Simulation summary

PBEsol+DMFT run on BaLaNi₂Bi₂ (P3̄m1) (remark: doubtful: differences from other cells or methods may come from unequal k-meshes, smearings or other settings) finished: mass enhancement of the quasiparticles = 1.445